| compound | symmetry | case | functional | remark | result |
|---|---|---|---|---|---|
| Ba3Rh2IrO9 | R-3m | - | r2SCAN meta-GGA | - | TC 36 K; spin-wave stiffness 220 meV Å²; exchange stiffness 0.41 pJ/m |
| TiMn2AlC2 | P63/mmc | - | r²SCAN+SOC | - | Mn orbital magnetic moment (spin quantization axis along c) 0.013 μ_B; Ti orbital moment for magnetization along the a axis -0.014 μ_B; Mn orbital moment for magnetization along the a axis 0.021 μ_B |
| Nb2Co3Rh3 | Pmmm | - | r²SCAN+SOC | - | Nb orbital magnetic moment (spin quantization axis along c) -0.004 μ_B |
| MnCo2ZnN | P4/mmm | - | r²SCAN+SOC | - | Mn orbital magnetic moment (spin quantization axis along c) 0.019 μ_B; Co orbital magnetic moment (spin quantization axis along c) 0.041 μ_B; Zn orbital magnetic moment (spin quantization axis along c) -0.002 μ_B; Mn orbital moment for magnetization along the a axis 0.013 μ_B |
| MgZn2Cr3O8 | R-3m | - | HSE06 hybrid DFT | - | theoretical band gap 0.39 eV |
| CaTa2O(P4O13)(P2O7) | C2/m | lanthanum dopant on a calcium site, growth conditions giving the lowest defect formation energy | r²SCAN with HSE06 band edges | further charges may be stable | ΔHf (EF = E_VBM + Eg/2) -0.64 eV |
| CrMnAlC | P-3m1 | - | r²SCAN+SOC | - | magnetocrystalline anisotropy coefficient 0.012 MJ/m³; magnetic anisotropy energy (MAE) 0.0022 meV per magnetic atom |
| Nb2O5 | P1 | chlorine dopant on an oxygen site, site at 0.62 0.4 0.85, multiplicity 1, Wyckoff letter a | r²SCAN with HSE06 band edges | further charges may be stable | (+/0) thermodynamic transition level above the valence band edge 2.89 eV; (+/0) thermodynamic transition level below the conduction band edge 0.16 eV |
| LaIr5Si2 | Immm | - | r2SCAN meta-GGA | - | Si quadrupolar asymmetry parameter ηQ 0.37 |
| Pnma iron monoboride (001)/F-43m aluminum phosphide (110) | - | - | r²SCAN+rVV10 | - | shortest interatomic distance across the interface 2.24 Å; interface dipole potential step ΔV -0.33 eV |
| ScZrFe2 | Fm-3m | - | r2SCAN meta-GGA | With all its spins parallel, the crystal lies 5.4 meV per spin above this order in r2SCAN, which is far more than in the model. So its spins don't follow the model, and none of these values can be relied on | site-averaged Fe spin moment (incl. induced contributions) 1.13 μ_B |
| Cu2AlBS4 | I-4 | - | r2SCAN meta-GGA | signs depend on the cell's orientation | Pockels coefficient r51 0.51 pm/V; Pockels coefficient r13 0.48 pm/V; Pockels coefficient r41 -0.22 pm/V; Pockels coefficient r63 0.21 pm/V |